Cr2Ti (space group Fd-3m, cubic), point defect In_Ti, 1 in 8; OFR2; substitution energy 1.2 eV